With DD-RSH-CAM, we obtain for a Pd interstitial defect in wurtzite aluminium nitride in #186 a shortest Pd–N separation, defect charge +4 of 2.04 Å, a shortest Pd–N separation, defect charge +3 of 2.12 Å, a shortest Pd–N separation, defect charge +2 of 2.09 Å, a shortest Pd–N separation, defect charge +1 of 2.12 Å, a shortest Pd–N separation, defect charge 0 of 2.04 Å and a shortest Pd–N separation, defect charge -2 of 2.01 Å.